compound  symmetry  system  experimental value  functional  remark  result
lithia (Li2O)  P42/mnm  (100) surface plane, 10.7 Å film  -  optB88-vdW  -  electron affinity 0.81 eV
Pd2LaGeSb  P4/nmm  (110) surface plane, 6.7 Å film  -  HSE12  -  density of states within about 0.2 eV of the Fermi level 0.545 states/eV per atom
GaCo3Sc4  P4/mmm  substitutional Pb on the Ga site (Pb_Ga), 1 in 4  -  r2SCAN  doubtful  substitution energy 0.67 eV
beta-NaFeO2-type zinc germanium dinitride  -  substitutional vanadium on the Ge site, 1 in 8  undoped ZnGeN2 (Pna21): band gap = 3.4 eV (direct)  PBEsol  -  calculated widest gap near the Fermi level 2.077 eV; calculated gap between filled and empty levels 0.000 eV
orthorhombic perovskite samarium scandium oxide  -  (100) surface plane, 5.7 Å film  -  HISS  -  largest spin moment on one atom 4.869 μB
AlCuIrTi  F-43m  substitutional Ni on the Ir site (Ni_Ir), 1 in 8  -  r2SCAN  -  lattice constant a 6.043 Å; mean distance from the doped site to its 8 nearest neighbours 2.573 Å; change in volume per atom -0.859 %
strontium tungsten oxide (SrWO4)  C2/c  substitutional Ag on the W site (Ag_W), 1 in 4  -  r2SCAN  doubtful: two programs disagree under PBEsol  substitution energy 14.59 eV
Lu2TaNbO8  P2  neutral Lu vacancy (site 2 of 2), 24-atom cell, from the pure elements  -  SevenNet-0 (machine-learned potential)  -  formation energy 14.16 eV
Ni2PtRu  P4/mmm  -  -  PBEsol  -  bulk modulus 275 GPa
Zr4Pt2Pd2AlGa3  Imm2  -  -  r2SCAN  -  volume 17.2 Å³/atom
Fe2CuAgO4  P-6m2  substitutional Mn on the Ag site (Mn_Ag), 1 in 4  -  r2SCAN  -  substitution energy -1.06 eV
YLa4Mg3  P4/mmm  (110) surface plane, 10.9 Å film  -  r2SCAN  -  work function 2.95 eV